crystal	space group	system	method	volume [Å³/atom]
AgAlMg2Se4	I-42m, no. 121	(001)-plane biaxial strain: +2.4%	TPSS	26.2
AcHNaSb	P-6m2, no. 187	ε_[0001] = +2%, uniaxial	rVV10	24.5
MoN3Ti2Zr6	C2/m, no. 12	-	SOGGA11	17.0
ScSe2	P-1, no. 2	-	HSE06	24.5